According to r2SCAN+rVV10, SiH(NMe2)3 adsorbed on bare RuAl(110) (adsorbed without dissociation, 1.00/nm²) (remark: this method missed its lab check; at best metastable, as a reacted form is lower in r2SCAN+rVV10) has an E<sub>slab</sub>+ads − E<sub>slab</sub> − E<sub>ads</sub>,free of -1.62 eV.
At the rev-vdW-DF2//r2SCAN+rVV10 level, XeF<sub>2</sub> on α-cristobalite SiO<sub>2</sub>(101) with 4.9 Si-CH<sub>3</sub>/nm² (adsorbed without dissociation, 0.61/nm²) (remark: not checked against measurements; at best metastable, as a reacted form is lower in r2SCAN+rVV10) shows an E<sub>slab</sub>+ads − E<sub>slab</sub> − E<sub>ads</sub>,free of -0.22 eV.
According to RPBE//rev-vdW-DF2, cyclic surface species [CH(SiH<sub>3</sub>)CHCHCHCH] on the Si termination of CoSi<sub>2</sub>(111) (remark: the same calculation in rev-vdW-DF2 missed its lab check) has a chemisorption or physisorption energy (negative if bound) of 0.42 eV and a formation energy (gas-phase references: SiH<sub>4</sub>, CH<sub>4</sub>, H<sub>2</sub>) of 7.09 eV.
According to RPA+rSE@PBEsol//r2SCAN+rVV10, H<sub>2</sub>O on the hydroxylated (0001) face of alpha-phase Al<sub>2</sub>O<sub>3</sub> bearing 15.3 bridging OH nm⁻² (adsorbed without dissociation, 0.73/nm²) (remark: not checked against measurements) has an E<sub>slab</sub>+ads − E<sub>slab</sub> − E<sub>ads</sub>,free of -0.64 eV.
According to RPA@PBEsol//r2SCAN+rVV10, InMe3 adsorbed on fluorinated monoclinic HfO2(-111), with 18.3 F per nm² (coverage 0.76 per nm², intact) (remark: not checked against measurements; partly dissociated, with a bond stretched by over 18%; the surface is metastable, as it has a lower form; at best metastable, as a reacted form is lower in r2SCAN+rVV10; a bond of the surface opens) has an E<sub>slab</sub>+ads − E<sub>slab</sub> − E<sub>ads</sub>,free of -0.86 eV.
According to RPBE-D3//r2SCAN+rVV10, InCl<sub>3</sub> precursor or gas species adsorbed on hydroxylated anatase TiO<sub>2</sub>(001), terminal OH site density 4.7/nm² (adsorbed without dissociation, 0.78/nm²) (remark: not checked against measurements; the real surface's reconstruction is left out; counts from the monomer, though the vapour can be largely dimers) has an E<sub>slab</sub>+ads − E<sub>slab</sub> − E<sub>ads</sub>,free of -1.46 eV.
According to RPBE//rev-vdW-DF2, SiH<sub>3</sub>F/RuSi(110) (CsCl-type, Ru/Si-terminated) (remark: the same calculation in rev-vdW-DF2 missed its lab check; some starts fell apart, so it may be short-lived) has a chemisorption or physisorption energy (negative if bound) of -1.03 eV and a formation energy (gas-phase references: HF, SiH<sub>4</sub>, H<sub>2</sub>) of -2.01 eV.
According to rev-vdW-DF2, adsorbed cyclic C(CH<sub>2</sub>CH<sub>3</sub>)CH<sub>2</sub>CH<sub>2</sub>CH<sub>2</sub>CH on the NiAl(110) surface exposing both Al and Ni (remark: this method missed its lab check) has a chemisorption or physisorption energy (negative if bound) of -0.70 eV and a formation energy referenced to gas-phase CH<sub>4</sub> and H<sub>2</sub> of 5.18 eV.
According to r2SCAN+rVV10, CH2F2 adsorbed on bare monoclinic ZrO2(-111) (coverage 0.75 per nm², intact) (remark: not checked against measurements) has an E<sub>slab</sub>+ads − E<sub>slab</sub> − E<sub>ads</sub>,free of -0.84 eV.
At the rev-vdW-DF2 level, WOF<sub>2</sub> on W(110) (remark: this method missed its lab check) shows a chemisorption or physisorption energy (negative if bound) of -4.64 eV and a formation energy referenced to solid W and gas-phase HF, H<sub>2</sub>O and H<sub>2</sub> of -3.17 eV.
According to r2SCAN+rVV10, phenol adsorbed on Si(100)-(2×1), with one H on each dimer atom (coverage 0.85 per nm², intact) (remark: not checked against measurements) has an E<sub>slab</sub>+ads − E<sub>slab</sub> − E<sub>ads</sub>,free of -0.34 eV.
At the r2SCAN+rVV10//rev-vdW-DF2 level, CH<sub>3</sub>Cl/TiN(100) with mixed N/Ti termination (remark: the same calculation in rev-vdW-DF2 missed its lab check) shows a chemisorption or physisorption energy (negative if bound) of -0.55 eV and a formation energy (gas-phase references: CH<sub>4</sub>, HCl, H<sub>2</sub>) of 0.39 eV.
According to RPA@PBEsol//r2SCAN+rVV10, AlCl3 adsorbed on Si0.5Ge0.5(100)-(2×1), with one Cl on each dimer atom (coverage 0.82 per nm², intact) (remark: not checked against measurements; one random arrangement of the alloy; counts from the monomer, though the vapour can be largely dimers) has an E<sub>slab</sub>+ads − E<sub>slab</sub> − E<sub>ads</sub>,free of -0.48 eV.
According to optB88-vdW//rev-vdW-DF2, AlH3(N(CH3)3) adsorbed on Ru(0001) (remark: the same calculation in rev-vdW-DF2 missed its lab check) has a chemisorption or physisorption energy (negative if bound) of -3.97 eV and a formation energy referenced to solid Al and gas-phase CH<sub>4</sub>, NH<sub>3</sub> and H<sub>2</sub> of -1.58 eV.
At the r2SCAN+rVV10//rev-vdW-DF2 level, surface-bound HCHO on silicon-terminated tetragonal MoSi<sub>2</sub>(112) (remark: the same calculation in rev-vdW-DF2 missed its lab check) shows a chemisorption or physisorption energy (negative if bound) of -2.01 eV and a formation energy (gas-phase references: CH<sub>4</sub>, H<sub>2</sub>O, H<sub>2</sub>) of 0.60 eV.
According to HSE06-D3//r2SCAN+rVV10, BF<sub>3</sub> on beta-Si<sub>3</sub>N<sub>4</sub> (0001) having 6.0 NH<sub>2</sub>/nm² plus 6.0 NH/nm² (adsorbed without dissociation, 0.67/nm²) (remark: not checked against measurements) has an E<sub>slab</sub>+ads − E<sub>slab</sub> − E<sub>ads</sub>,free of -1.44 eV.